First-principles data

At the HSE level, strontium pyroniobate (Sr₂Nb₂O₇) (No. 12) shows a computed band gap of 5.6 eV. Experimentally, Sr2Nb2O7 (layered perovskite, Cmc21) has a band gap of 4.0 eV. At the r²SCAN level, Ti₆Cd₂Cu (No. 69) (+0.75% [010] uniaxial strain) shows a lattice constant a of 3.956 Å, a unit cell dimension b of 12.04 Å, a c-axis lattice parameter of 12.98 Å, a density ρ of 6.185 g/cm³, an average nearest-neighbor distance ⟨d_NN⟩ of 2.777 Å and a shortest Cu–X distance (X in the first shell) of 2.750 Å.